Formula  Symmetry  Case  Functional  Remark  Result
α-quartz silicon(IV) oxide  -  C(O)-B(Si) complex, charge +1, C1 symmetry, local vibrational mode: the 3rd highest of 4  r²SCAN  its lab check passed, but had no case like this  isotopic shift Δν in the harmonic approximation (¹⁰B relative to ¹¹B at the B atom of the defect) 24.8 1/cm; ¹²C→¹³C isotope shift of the harmonic frequency for the defect's C atom -2.7 1/cm
w-AlN  -  (0001) thin film under +3% biaxial strain  GGA-PBEsol  the same calculation in r2SCAN+rVV10 missed its lab check  in-plane optical dielectric constant (perpendicular to c) 4.64; ε∞ (E ∥ c) 4.83
B3 aluminium antimonide  -  Zn(i)  HSE  a charge may not be stable; a lower state may be missing; this method missed its lab check  highest stable charge q 2 e
molybdenum (Mo)  #229  Pt(Mo)  GGA-PBEsol  this method missed its lab check  diagonal component of the isotropic elastic dipole tensor, P11 = P22 = P33 (positive for lattice expansion) -0.5 eV